DFT results

compound	symmetry	theory	average volume per atom [A^3/atom]
Ge4MgO10Zn	Amm2	DFT-PBE	11.1